DFT results

When La2Ni3Ge [P-6m2] (+0.5% biaxial strain in the (0001) plane) is calculated with MACE-MPA-0 (machine-learned potential), the lowest optical phonon at the zone centre (negative if imaginary) is 71.12 cm⁻¹.
When Rb2InBiI6 [R3] (at 1 GPa) is calculated with GGA-PBEsol, the lowest optical phonon at the zone centre (negative if imaginary) is 18.33 cm⁻¹.
We ran PET-OMat-S (machine-learned potential) on C2 Ge2 Mo3 Ti1 [P3m1] and found that its lowest optical phonon at the zone centre (negative if imaginary) is 88.19 cm⁻¹.
We ran GGA-PBEsol on CeIrSi3 [I4mm] and found that its lowest optical phonon at the zone centre (negative if imaginary) is 106.0 cm⁻¹.
When Nb10 Pb1 Sn1 [C2/m] (-2.25% axial strain along [100] at fixed cross-section) is calculated with r²SCAN, the lowest optical phonon at the zone centre (negative if imaginary) is 61.97 cm⁻¹.
We ran LDA on As1 La2 Te1 [P4/mmm] and found that its lowest optical phonon at the zone centre (negative if imaginary) is 64.14 cm⁻¹.
When wurtzite CdO [P63mc] (+2% uniaxial strain along [1-100], other dimensions held) is calculated with MACE-MPA-0 (machine-learned potential), the lowest optical phonon at the zone centre (negative if imaginary) is 57.65 cm⁻¹.
When Ca1 H1 N1 [I4mm] is calculated with GGA-PBEsol, the lowest optical phonon at the zone centre (negative if imaginary) is 243.0 cm⁻¹, the mean electronic relative permittivity is 4.683 and the long-wavelength refractive index (mean over directions) is 2.164.